cubic CdF2, n-type conduction / HSE06 + SOC / thermoelectric power (TEP) at 300 K with doping of 1e+18 per cubic centimetre: -382 μV K⁻¹ / thermoelectric power (TEP) at 300 K with doping of 1e+19 per cubic centimetre: -193 μV K⁻¹ / thermoelectric power (TEP) at 300 K with doping of 1e+20 per cubic centimetre: -58 μV K⁻¹
α-TiNBr, n-type conduction / HSE06 + SOC / thermoelectric power (TEP) at 300 K with doping of 1e+18 per cubic centimetre: -486 μV K⁻¹ / thermoelectric power (TEP) at 300 K with doping of 1e+19 per cubic centimetre: -288 μV K⁻¹ / thermoelectric power (TEP) at 300 K with doping of 1e+20 per cubic centimetre: -97 μV K⁻¹ / thermoelectric power (TEP) at 300 K with doping of 1e+21 per cubic centimetre: -10 μV K⁻¹
orthorhombic BiSbS3 (Pnma), n-type conduction / r2SCAN + SOC (remark: The undoped crystal's own electrons and holes change the coefficient by 10 μV/K or more up to 10¹⁸ per cm³ at 900 K, and the second set's often at heavier doping and lower temperature too. Those values hang on the gap, and on giving electrons and holes the same relaxation time. r2SCAN usually makes a gap too narrow. HSE06 gives these bands a gap of 1.39 eV) / thermoelectric power (TEP) at 300 K with doping of 1e+18 per cubic centimetre: -475 μV K⁻¹ / thermoelectric power (TEP) at 300 K with doping of 1e+19 per cubic centimetre: -282 μV K⁻¹ / thermoelectric power (TEP) at 300 K with doping of 1e+20 per cubic centimetre: -120 μV K⁻¹ / thermoelectric power (TEP) at 300 K with doping of 1e+21 per cubic centimetre: -9 μV K⁻¹
Bi3Mg2Sb3O14 (R-3m), electrons / HSE06 + SOC / thermoelectric power (TEP) at 300 K with doping of 1e+18 per cubic centimetre: -480 μV K⁻¹ / thermoelectric power (TEP) at 300 K with doping of 1e+19 per cubic centimetre: -285 μV K⁻¹ / thermoelectric power (TEP) at 300 K with doping of 1e+20 per cubic centimetre: -120 μV K⁻¹ / thermoelectric power (TEP) at 300 K with doping of 1e+21 per cubic centimetre: -68 μV K⁻¹
SbSeI (Pnma), electrons / HSE06 + SOC / thermoelectric power (TEP) at 300 K with doping of 1e+18 per cubic centimetre: -501 μV K⁻¹ / thermoelectric power (TEP) at 300 K with doping of 1e+19 per cubic centimetre: -304 μV K⁻¹ / thermoelectric power (TEP) at 300 K with doping of 1e+20 per cubic centimetre: -127 μV K⁻¹ / thermoelectric power (TEP) at 300 K with doping of 1e+21 per cubic centimetre: -18 μV K⁻¹
double perovskite Ba2ScNbO6 (Fm-3m), electrons / r2SCAN + SOC / thermoelectric power (TEP) at 300 K with doping of 1e+18 per cubic centimetre: -629 μV K⁻¹ / thermoelectric power (TEP) at 300 K with doping of 1e+19 per cubic centimetre: -432 μV K⁻¹ / thermoelectric power (TEP) at 300 K with doping of 1e+20 per cubic centimetre: -244 μV K⁻¹ / thermoelectric power (TEP) at 300 K with doping of 1e+21 per cubic centimetre: -89 μV K⁻¹
monoclinic In2HfS3 (P21/m), n-type conduction / r2SCAN + SOC (remark: The undoped crystal's own electrons and holes change the coefficient by 10 μV/K or more up to 10¹⁹ per cm³ at 300 K, up to 10²⁰ at 600 K and up to 10²⁰ at 900 K, and the second set's often at heavier doping and lower temperature too. Those values hang on the gap, and on giving electrons and holes the same relaxation time. r2SCAN usually makes a gap too narrow. HSE06 gives these bands a gap of 0.11 eV) / thermoelectric power (TEP) at 300 K with doping of 1e+18 per cubic centimetre: -15 μV K⁻¹ / thermoelectric power (TEP) at 300 K with doping of 1e+19 per cubic centimetre: -97 μV K⁻¹ / thermoelectric power (TEP) at 300 K with doping of 1e+20 per cubic centimetre: -97 μV K⁻¹ / thermoelectric power (TEP) at 300 K with doping of 1e+21 per cubic centimetre: -40 μV K⁻¹
orthorhombic Mg3Se2S (Immm), p-type transport / HSE06 + SOC / thermoelectric power (TEP) at 300 K with doping of 1e+18 per cubic centimetre: 549 μV K⁻¹ / thermoelectric power (TEP) at 300 K with doping of 1e+19 per cubic centimetre: 355 μV K⁻¹ / thermoelectric power (TEP) at 300 K with doping of 1e+20 per cubic centimetre: 181 μV K⁻¹ / thermoelectric power (TEP) at 300 K with doping of 1e+21 per cubic centimetre: 57 μV K⁻¹
rhombohedral LaInPO (R-3m), p-type transport / r2SCAN + SOC / thermoelectric power (TEP) at 300 K with doping of 1e+18 per cubic centimetre: 602 μV K⁻¹ / thermoelectric power (TEP) at 300 K with doping of 1e+19 per cubic centimetre: 404 μV K⁻¹ / thermoelectric power (TEP) at 300 K with doping of 1e+20 per cubic centimetre: 209 μV K⁻¹ / thermoelectric power (TEP) at 300 K with doping of 1e+21 per cubic centimetre: 55 μV K⁻¹
trigonal TlPt2Se3 (P-3m1), p-type transport / HSE06 + SOC / thermoelectric power (TEP) at 300 K with doping of 1e+18 per cubic centimetre: 431 μV K⁻¹ / thermoelectric power (TEP) at 300 K with doping of 1e+19 per cubic centimetre: 243 μV K⁻¹ / thermoelectric power (TEP) at 300 K with doping of 1e+20 per cubic centimetre: 123 μV K⁻¹ / thermoelectric power (TEP) at 300 K with doping of 1e+21 per cubic centimetre: 39 μV K⁻¹
orthorhombic CsCuO (Cmcm), n-type conduction / r2SCAN + SOC (remark: The undoped crystal's own electrons and holes change the coefficient by 10 μV/K or more up to 10¹⁸ per cm³ at 900 K, and the second set's often at heavier doping and lower temperature too. Those values hang on the gap, and on giving electrons and holes the same relaxation time. r2SCAN usually makes a gap too narrow. HSE06 gives these bands a gap of 2.20 eV) / thermoelectric power (TEP) at 300 K with doping of 1e+18 per cubic centimetre: -537 μV K⁻¹ / thermoelectric power (TEP) at 300 K with doping of 1e+19 per cubic centimetre: -341 μV K⁻¹ / thermoelectric power (TEP) at 300 K with doping of 1e+20 per cubic centimetre: -162 μV K⁻¹ / thermoelectric power (TEP) at 300 K with doping of 1e+21 per cubic centimetre: -44 μV K⁻¹
rhombohedral AlSiP (R3m), n-type conduction / r2SCAN + SOC / thermoelectric power (TEP) at 300 K with doping of 1e+18 per cubic centimetre: -558 μV K⁻¹ / thermoelectric power (TEP) at 300 K with doping of 1e+19 per cubic centimetre: -361 μV K⁻¹ / thermoelectric power (TEP) at 300 K with doping of 1e+20 per cubic centimetre: -178 μV K⁻¹ / thermoelectric power (TEP) at 300 K with doping of 1e+21 per cubic centimetre: -46 μV K⁻¹